At the DFT-HSE06 level, a Sb atom occupying a Ti lattice site (Sb_{Ti}) in ordered PbZr0.5Ti0.5O3 in R3m, No. 160 (chemical potentials referenced to the elemental phases) (remark: a hybrid suits this metal reservoir poorly; not checked against measurements) shows a defect formation enthalpy with the Fermi energy at midgap of 5.29 eV, a favored charge state for the Fermi level at the gap center of 1 e and an E_f(q = +1, EF = E_VBM) of 3.32 eV.
According to harmonic transition-state theory on rev-vdW-DF2, MoO(CH3)Cl2* → MoO(CH3)Cl* + Cl* on Mo(110) (remark: this method missed its lab check on barriers) has a 300 °C reverse rate constant per site at unit coverages, log10(k/s⁻¹) of 7.2.
According to r2SCAN-D4//ωB97X-D3(BJ), the gas-phase dissociative electron attachment e⁻ + InMe(SiH3) → In(SiH3)⁻ + CH3 (remark: not checked against measurements) has a thermodynamic energy threshold E_thr at 0 K of 0.35 eV.
According to detailed balance with unit sticking on optB88-vdW//rev-vdW-DF2, HiPr-amd adsorbed on Ni/Si-terminated NiSi(111) (HiPr-amd: N,N'-diisopropylacetamidine) (remark: the same calculation in rev-vdW-DF2 missed its lab check on binding energies) has a log10 k_des(200 °C) in s⁻¹ of -4.2, a log10 k_des(300 °C) in s⁻¹ of 0.1 and a log10 k_des(400 °C) in s⁻¹ of 3.1.
According to DFT (LDA), Ba-doped polar orthorhombic HfO2 (Pca2₁) with Ba on 3.12% of cation sites and charge-compensating vacancies on 1.56% of O sites ((111) epitaxial film, biaxial strain of +1%, alloy modelled by one Hf31BaO63 SQS, spatially uniform switching via a tetragonal structure) (remark: not checked against measurements; the tetragonal structure is distorted) has a polarization reversal barrier of 70.6 meV per formula unit, an energy of the switched state relative to the initial state, with the dopant sites unchanged of 42.6 meV per formula unit and a spontaneous polarisation along c, taken as half the switched charge of 49.1 μC cm⁻².
At the r2SCAN with half a core hole level, an O atom (of a hydroxyl; neighbours Ga at 1.90 Å (which has 4 O), Zn at 2.04 Å (4 O); H at 0.981 Å; 0.98 Å from the defect) at interstitial H (charge +1; as a hydroxyl; nearest metals Ga at 2.4 Å, Zn at 2.6 Å, In at 2.6 Å, Ga at 3.1 Å and Ga at 3.5 Å) in amorphous phase of In-Ga-Zn-O with 1:1:4 cation stoichiometry (broadening = 1 eV, energy calibrated to expt. ZnO peak) (remark: such values missed their lab check; a learned potential made the glass) shows an oxygen K-edge XAS onset (0.25 Mb cross-section threshold) of 534.08 eV, an E_centroid (O K-edge XAS, 528–548 eV) of 540.06 eV, a X-ray absorption peak energy Ep (O K edge, 1st of 2 peaks) of 538.8 eV and an energy position of oxygen K-edge XANES peak 2 of 2 of 546.4 eV.
At the r2SCAN-D4//ωB97X-D3(BJ) level, electron ionization of gaseous Ni(CO)3(PF3) with neutral loss of Ni(CO)3 to leave PF3⁺ and 2 free electrons (remark: not checked against measurements) shows a thermodynamic energy threshold E_thr at 0 K of 12.35 eV.
According to ωB97X-D3(BJ), gaseous [CuF]2 (name: copper monofluoride dimer) has a minimum Hirshfeld charge on a single Cu atom of 0.31 e, a most positive Cu net atomic charge by Hirshfeld partitioning of 0.51 e, a minimum Hirshfeld charge on a single F atom of -0.46 e and a most positive F net atomic charge by Hirshfeld partitioning of -0.36 e.
According to r2SCAN ΔSCF, an In atom (with a share of the trapped electrons; neighbours O at 2.07, 2.15, 2.25 and 2.50 Å; nearest metal In at 2.86 Å; 2.55 Å from the defect) at interstitial H (charge -1; as a hydroxyl; nearest metals Zn at 2.5 Å, Zn at 2.5 Å, In at 2.6 Å, Ga at 2.7 Å and Ga at 2.9 Å) in low-density a-InGaZnO4 model with ρ = 5.53 g·cm⁻³ (remark: not checked against measurements; a learned potential made the glass; metals trap two of the electrons, and in HSE06 such forms are almost never as stable as charge +1; without the cell's charged background, about 0.2 eV higher per unit of positive charge) has an EB(In 3d) − ⟨EB(In 3d, defect-free film)⟩ of 0.01 eV.
According to r2SCAN-D4//PBE0-D3(BJ), the gas-phase reaction Y(OEt)3 + NH3 → Y(NH2)(OEt)2 + EtOH (remark: not checked against measurements) has a ΔH(298 K) of reaction of 81.1 kJ/mol.
At the transition-state theory on HSE06-D3(BJ)//r2SCAN+rVV10 level, the reaction OH* + PhSH → SPh* + H2O (PhSH = benzenethiol) on amorphous SiO2 with 4.1 OH per nm² (1.45 nm² cell, gas at 10 Pa) (remark: r2SCAN+rVV10 missed its lab check on sticking probabilities; one patch of a glass that a learned potential made; the slab has a lower form) shows a lg(r_net / s⁻¹) per site, competing pathways excluded, T = 150 °C of -12.2, a lg(r_net / s⁻¹) per site, competing pathways excluded, T = 250 °C of -10.2, a lg(r_net / s⁻¹) per site, competing pathways excluded, T = 350 °C of -9.0 and a lg(r_net / s⁻¹) per site, competing pathways excluded, T = 450 °C of -8.0.
At the DFT-r2SCAN level, an In atom (neighbours O at 2.06, 2.11, 2.14, 2.20 and 2.24 Å; nearest metal Zn at 2.94 Å; 4.86 Å from the defect) at an O vacancy (charge +1; the missing O was bonded to 1 In and 2 Ga; nearest metals Ga at 1.5 Å, Ga at 1.8 Å, In at 2.2 Å, Ga at 3.4 Å and In at 3.4 Å) in amorphous In-Ga-Zn oxide (In:Ga:Zn = 1:4:1) (remark: not checked against measurements; a learned potential made the glass; this method's Ga and In couplings were 30 to 70% too small in two measured radicals; the isotropic part lacks core polarization; this form is never the stable one in HSE06) shows an isotropic hyperfine constant A_iso of ¹¹⁵In of 48.3 MHz, an A_min(¹¹⁵In) (hyperfine principal value of smallest magnitude) of 45.9 MHz, a second-strongest principal hyperfine coupling to the indium-115 nucleus of 46.6 MHz and a principal hyperfine parameter Aii of ¹¹⁵In (largest in magnitude) of 52.4 MHz.